hexagonal Hf6RhGa2 [P-62m], on the lattice of Hf6RhSn2 by DFT-PBEsol → density of states within about 0.2 eV of the Fermi level 1.090 states/eV per atom
Ti4CoZn3 [P4/mmm] by DFT-r2SCAN → density of states within about 0.2 eV of the Fermi level 0.694 states/eV per atom, shear modulus (Hill average) 32.68 GPa, Young's modulus (Hill average) 90.88 GPa, elastic constant C11 178.5 GPa, elastic constant C12 121.4 GPa, elastic constant C13 123.7 GPa
tetragonal Sc3CoAg2 [P4/mmm], +1.5% biaxial strain in the (001) plane by MS0 → density of states within about 0.2 eV of the Fermi level 0.620 states/eV per atom, spin polarisation near the Fermi level 11.14 %, largest spin moment on one atom 1.375 μB
rhombohedral In4BaAs2 [R-3m] by DFT-PBEsol → density of states within about 0.2 eV of the Fermi level 0.464 states/eV per atom
W2Co2NiRh [C2], +1.6% biaxial strain in the (001) plane by DFT-PBEsol → density of states within about 0.2 eV of the Fermi level 1.069 states/eV per atom, energy relative to the unstrained cell 10.74 meV/atom, mean in-plane stress, positive in tension 8.309 GPa
Ca2Fe2Sn2C [C2/m], on the lattice of Ca2Fe2Ge2C by DFT-PBEsol → density of states within about 0.2 eV of the Fermi level 0.456 states/eV per atom
SnCdZn2O4 [P3m1] by DFT-PBEsol → density of states within about 0.2 eV of the Fermi level 0.099 states/eV per atom
tetragonal Li8Sn [I4/mmm] by optB88-vdW → density of states within about 0.2 eV of the Fermi level 0.362 states/eV per atom
SrCuSi [P63/mmc] by DFT (LDA) → density of states within about 0.2 eV of the Fermi level 0.691 states/eV per atom
monoclinic InAlPSb [P2_1/m] by DFT-HSE06 → density of states within about 0.2 eV of the Fermi level 0.219 states/eV per atom
tetragonal LaAu4Al3 [P4/mmm] by r2SCAN+rVV10 → density of states within about 0.2 eV of the Fermi level 0.506 states/eV per atom
BaPuO3 [Pm-3m] by PBEsol+SOC (remark: doubtful) → density of states within about 0.2 eV of the Fermi level 0.725 states/eV per atom